Q: What does r2SCAN meta-GGA give for the (0001) surface plane of InSiS3 [P-31m]?
A: The E_vac − E_VBM is 6.56 eV.

Q: What does r2SCAN+U give for the (010) surface of LiNiPO4 [Pnma]?
A: The E_vac − E_VBM is 6.29 eV.

Q: What does r2SCAN meta-GGA give for the (120) surface plane of MnGeO3 [Pnma]?
A: The E_vac − E_VBM is 5.37 eV.

Task: estimate the r2SCAN meta-GGA result for the (001) surface plane of MgZrN2 [I41/amd].
Answer: E_vac − E_VBM 4.06 eV

Q: What does r2SCAN meta-GGA give for the (001) surface of FeRhS4 [P21/c]?
A: The E_vac − E_VBM is 4.90 eV.

Q: What does r2SCAN+rVV10 give for the (0001) surface plane of K3Cu3As2 [R-3m]?
A: The E_vac − E_VBM is 2.26 eV.

Q: What does r2SCAN meta-GGA give for the (11-20) surface plane of ordered BeSe0.5S0.5 [R3m]?
A: The E_vac − E_VBM is 6.35 eV.

Q: What does r2SCAN+rVV10 give for the (001) surface of GaSe2 [P21/c]?
A: The E_vac − E_VBM is 5.75 eV.

Task: estimate the r2SCAN+rVV10 result for the (001) surface plane of anti-K2NiF4-type Ba4Bi2O.
Answer: E_vac − E_VBM 3.07 eV

Task: estimate the r2SCAN+rVV10 result for the (11-20) surface of NaAgCdS2 [P3m1].
Answer: E_vac − E_VBM 5.26 eV

Q: What does r2SCAN+rVV10 give for the (10-12) surface plane of Ge3Te2Se [P-3m1]?
A: The E_vac − E_VBM is 4.39 eV.

Q: What does r2SCAN meta-GGA give for the (001) surface plane of Ruddlesden-Popper Ba2SnO4 [I4/mmm]?
A: The E_vac − E_VBM is 3.84 eV.

Task: estimate the r2SCAN meta-GGA result for the (11-20) surface plane of MgPtO3 [R3c].
Answer: E_vac − E_VBM 6.18 eV

Task: estimate the r2SCAN meta-GGA result for the (101) surface of PbAlO(BO3) [Pnma].
Answer: E_vac − E_VBM 5.42 eV

Task: estimate the r2SCAN meta-GGA result for the (110) surface plane of GaO [Imm2].
Answer: E_vac − E_VBM 5.82 eV

Q: What does r2SCAN meta-GGA give for the (0001) surface plane of Ba3Ti3O6(BO3)2 [P-62m]?
A: The E_vac − E_VBM is 4.66 eV.